When Sb(0001) on Ta2O5(110) (B-type pentoxide structure) is calculated with r²SCAN+rVV10 (remark: this method failed a lab check: a work of adhesion's change between two substrates), the work of separation (WoS) is 0.39 J/m^2, the work of adhesion (capped at twice the metal surface energy) is 0.39 J/m^2 and the wetting angle θ is 74 deg.

We ran r²SCAN+rVV10 with HSE06 band edges on Rb2Se3(010) [Cmc2_1]/Ba4As2O(001) [I4/mmm] and found that its barrier height for holes going from Rb2Se3 to Ba4As2O is -1.28 eV and its barrier height for electrons going from Ba4As2O to Rb2Se3 is -0.86 eV.

We ran a dielectric-dependent hybrid+SOC on the AgNbO3/KTa0.5Nb0.5O3 heterojunction on a (001) AgNbO3 substrate and found that its barrier height for holes going from AgNbO3 to KTa0.5Nb0.5O3 is 0.878 eV, its calculated energy gap of AgNbO3 is 2.263 eV and its calculated energy gap of KTa0.5Nb0.5O3 is 3.363 eV.

When ZnSnF6(01-12) [R-3]/Cu2CdSnTe4(101) [I-42m] is calculated with r²SCAN+rVV10 with HSE06 band edges, the barrier height for holes going from ZnSnF6 to Cu2CdSnTe4 is -5.23 eV and the barrier height for electrons going from Cu2CdSnTe4 to ZnSnF6 is 0.59 eV.